Computed values

compound & symmetry & system & theory & result \\
\hline
Zr6Re6AlSi5 & P-6 & partner: Zn(0001) & r2SCAN+rVV10 & work of adhesion to Zn(0001) by r2SCAN+rVV10 3.60 J/m²; wetting ratio with Zn(0001) by r2SCAN+rVV10 3.03 \\
Hf$_6$AgAu & P4/mmm, no. 123 & partner: Zn(0001), face: (1 1 0) & r2SCAN+rVV10 & work of adhesion to Zn(0001) by r2SCAN+rVV10 2.70 J/m²; wetting ratio with Zn(0001) by r2SCAN+rVV10 2.27; energy of the interface with Zn(0001) by r2SCAN+rVV10 -0.02 J/m² \\
ZrWSi & P$\bar{6}$2m, no. 189 & partner: Zn(0001) & r2SCAN+rVV10 & work of adhesion to Zn(0001) by r2SCAN+rVV10 3.33 J/m²; wetting ratio with Zn(0001) by r2SCAN+rVV10 2.79 \\